First-principles data

- hexagonal NbYN2 (P63/mmc, No. 194), substitutional tantalum impurity at the niobium site (Ta_Nb), 1 in 8: PET-OMAD-S (machine-learned potential) substitutional energy -0.1 eV
- monoclinic AlIn5NP5 (Cm, No. 8): r2SCAN+D4 computed energy separation between the highest filled and lowest empty states 0.000 eV
- trigonal GeTe (germanium(II) telluride) (P3m1, No. 156), two-dimensional (2D) nanosheet, 2 layers: rVV10 (remark: doubtful) E_vac − E_CBM 4.4 eV [measured: GeTe (R3m): electron affinity = 4.2 eV (2e+20 carriers per cm³, from Al-Al2O3-GeTe junction, tunnelling)]
- ZrSeTe (C2/m), sheet, 1 layer: rev-vdW-DF2 cleavage energy 0.3 J/m^2
- rhombohedral NiMnF6 (R-3, No. 148): HISS computed bandgap energy 4.4 eV
- monoclinic NiCoRu2Ge4(010) (Cm, No. 8), 3.7 Å film: HSEsol work function φ 4.9 eV
- Ti2CrCoPt2Al2 (P-4m2): DFT (PBEsol) length of lattice vector a 4.243 Å, lattice constant c 6.050 Å
- tetragonal PdRb2I2Br4 (I4/mmm, No. 139), neutral bromine vacancy (V_Br), 36-atom cell: DFT (LDA) cell spin magnetic moment 1 μB, maximum local spin moment 0.379 μB
- triclinic ordered Sr0.5Ca0.5AsP2 (P1, No. 1): PET-OMAD-S (machine-learned potential) mean atomic volume 22 Å³/atom
- monoclinic Sc6O5 (C2/m, No. 12), substitutional fluorine impurity at the oxygen site (F_O) (site 3 of 3), 1 in 15: BLYP (remark: doubtful: it includes the strain energy of another functional's geometry) substitutional energy 1.9 eV
- Y3RhPd2Sn3 (P31m), Cd substituting for Sn, 1 in 9: DFT (r2SCAN) substitutional energy 0.9 eV
- hexagonal Zn2Sr (P6/mmm, No. 191), substitutional silver impurity at the zinc site (Ag_Zn), 1 in 24: DFT (r2SCAN) near-Fermi-level density of states (DOS, window half-width ≈ 0.4 eV) 0.657 states/eV per atom